Formula	Symmetry	System	Theory	Remark	Result
(101)-oriented alpha-cristobalite SiO2 with 4.9 Q3 Si-OH surface sites per nm²	-	band of the antisymmetric deformation of CH3 bonded to N (12 modes per cell) at the reacting site after the step O-H* + Mo(NMe2)4 → O-Mo(NMe2)3* + HNMe2, 1.6 nm² supercell	DFT (PBEsol)	not checked against measurements; the product may have lower forms; rough, from few k-points	IR intensity per cell summed over both in-plane directions 72 km/mol
tetragonal AlTiN2	I41/amd	S bound to the Al vacancy, S-N coordination number 2, one Ti leaves its site to form the antisite Ti_Al, incl. vacancy formation, μ_S from S2(g), μ_Al from the pure element	PBEsol on rescaled r2SCAN geometries	not checked against measurements	heat of solution without zero-point correction 5.25 eV; solution energy with zero-point vibrational energy (ZPVE) evaluated at the r2SCAN level 5.30 eV
amorphous multicomponent oxide with In, Ga and Zn cations in a mole ratio of 1:4:1	-	O atom (bonded to 2 Ga and 1 Zn; 3.80 Å from the defect) at interstitial H (charge -1; as a hydroxyl; nearest metals Zn at 2.4 Å, Ga at 2.5 Å, In at 2.6 Å, Zn at 2.7 Å and Zn at 2.7 Å)	LAK on r2SCAN geometries	such values missed their lab check; a learned potential made the glass; it may ionize in a larger cell; metals trap two of the electrons, and in HSE06 such forms are almost never as stable as charge +1	oxygen-17 quadrupolar coupling C_Q 4.18 MHz
decomposition of Al(CH3)2Cl* to Al(CH3)Cl* + CH3* on CH3-covered Al/Rh-terminated RhAl(110) at 7.9 CH3/nm²	-	1.01 nm² surface supercell	RPBE//rev-vdW-DF2	it binds differently on the clean surface	change in transition-state energy from the clean surface, with both energies relative to the gas 4.47 eV
HfSiO4	I41/amd	P on Si's site next to a vacancy of Si, charge 0, spin 1/2, about C1 symmetry, nucleus: Si with 4 O at 1.62 to 1.63 Å, 2.9 Å from the atom with the most spin	r2SCAN on HSE06 geometries	the isotropic part lacks core polarization	A_iso(²⁹Si) -0.08 MHz; anisotropic part b of the silicon-29 hyperfine interaction (where A∥ = a + 2b) -0.50 MHz
ferroelectric orthorhombic HfO2	-	N_O–Al_Hf, charge +1, spin 1/2, on the O site with 3 Hf at a mean 2.10 Å, about C1 symmetry, nucleus: O with 3 Hf at 2.03 to 2.13 Å, 2.59 Å from the atom with the most spin	DD-PBE0 on HSE06 geometries	the electron may be partly the host's own	¹⁷O A_iso -9.60 MHz; ¹⁷O dipolar hyperfine coupling T (A∥ = a_iso + 2T) -5.39 MHz; ¹⁷O quadrupole coupling constant 1.74 MHz; Voronoi spin population of the atom 0.031 electrons
HfO2 film on the Si(001) substrate	-	added O atom (bonded to 1 H at 0.98 Å and 1 Si at 1.64 Å with an angle of 115°; 0.6 Å into the amorphous HfO2 from the interface) at a Si dangling bond (backed by two Si and one O) with added OH (charge 0; 0.4 Å into the amorphous HfO2 from the interface) in a stack	r2SCAN ΔSCF on HSE06 geometries	atoms' shifts narrowly missed their lab check; one small model of the interface	O 1s XPS peak shift toward higher binding energy from the average position inside the amorphous HfO2 before the defect is introduced 1.22 eV
amorphous Ga-Zn oxide (Ga:Zn = 1:1)	-	O atom (bonded to 2 Ga and 1 Zn at 1.86 to 1.96 Å), defect-free, quenched sample 5	HSE06 on r2SCAN geometries	such values missed their lab check; a learned potential made the glass; the sign means little, as η is near 1	oxygen-17 quadrupolar coupling C_Q 3.43 MHz
encounter complex of W(CO)5 and HBr en route to the oxidative-addition product WHBr(CO)5 in the gas phase	-	spin-zero state	PW6B95-D3(BJ)//ωB97X-D3(BJ)	not checked against measurements	298 K enthalpy referenced to the isolated reactants -67.0 kJ mol⁻¹
Al2SbAs	P-4m2	S on Sb's site, an ordered alloy	DD-RSH-CAM + a hydrogenic model with r2SCAN's band mass	spin-orbit coupling matters here, and is left out; this method missed its lab check	(0/+) donor level above the valence band 1.40 eV; (0/+) donor level below the conduction band 0.02 eV
SiO2 on the polar faces of GaN	-	N atom (bonded to 1 Si at 1.83 Å and 3 Ga at 1.93 to 1.96 Å; 3.1 Å from the defect's centre; 0.7 Å into the GaN from the interface at the N face (000-1) of GaN) at an N dangling bond (backed by three Ga) with O in place of the N (charge 0; 1.1 Å into the GaN from the interface at the N face (000-1) of GaN) in a stack	HSE06 ΔSCF	atoms' shifts narrowly missed their lab check; one small model of the interface	N 1s core-level shift relative to the mean binding energy inside defect-free GaN 0.25 eV
SrTiO3(001) (tetragonal, SrO-terminated), bare before adsorption of 2.5 HF per nm²	-	surface unit cell of 1.21 nm²	r2SCAN+rVV10	-	mean atoms-in-molecules (AIM) charge by Bader partitioning for added H with O coordination number 1 0.62 e; d(H-O), mean for added H bonded to 1 O 0.985 Å
hydroxylated alpha-Al2O3 (0001) carrying 15.3 × 10¹⁴ bridging OH/cm²	-	band of the bend of OH bonded to two Al (the 2nd highest in wavenumber of 3 such; 3 modes per cell) at the reacting site after the step Ru(chd)(CO)3 → Ru(chd)(CO)2* + CO (chd = 1,3-cyclohexadiene), 1.4 nm² supercell	r2SCAN+rVV10	not checked against measurements; the product may have lower forms; less sure, as it couples to atoms that were held	infrared intensity I_⊥ (per cell, field perpendicular to the surface plane) 42 km/mol
intermediate minimum on the potential energy surface for the gas-phase ligand exchange In(C2H5)2Cl + Zn(C2H5)2 → In(C2H5)3 + Zn(C2H5)Cl	-	singlet state, off-pathway, with both old and new bonds present	ωB97X-D3(BJ)	-	Zn–Cl distance (bond formed in the reaction) 2.38 Å; bond order (Mayer) of the Zn–Cl bond formed on going from reactants to products 0.57
hexagonal VN	P-6m2	point defect Re_i	optB86b-vdW on r2SCAN geometries	not checked against measurements; it pushes an atom of V off its site	solution energy of Re relative to bulk Re 11.36 eV
cubic WN	Pm-3m	point defect Na_i	DFT (r2SCAN)	not checked against measurements	solution energy of Na relative to bulk Na 0.74 eV